Calculated properties

[DFT (r2SCAN)] dicobalt silicide (Co2Si) in #62: magnetic polarization J = 0.57 T, Fermi-level spin polarization magnitude = 29 %, FM stabilisation energy against the most favourable competing order = 16 meV per magnetic atom